Calculated properties

r2SCAN+D3(BJ) predicts that Sc2MgSiO6 [R-3, no. 148] has a calculated band gap of 5.17 eV.
DFT-r2SCAN gives cubic lanthanum iron oxide (remark: doubtful) a lowest optical phonon at the zone centre (negative if imaginary) of 73.45 cm⁻¹.
r2SCAN+D3(BJ)-ATM gives stannite CdCu2SiTe4 (+3% biaxial strain in the (110) plane, other dimensions held) an energy relative to the unstrained cell of 18.77 meV/atom and a mean in-plane stress, positive in tension of 3.390 GPa.
r2SCANh gives orthorhombic germanium(II) selenide a calculated band gap of 1.48 eV. Experimentally, it has a band gap of 1.1 eV (orthorhombic distorted rocksalt).